Compound; Symmetry; Method; Energy of formation [eV/atom]
LaMnAsO6; P312, #149; r2SCAN+rVV10; -2.4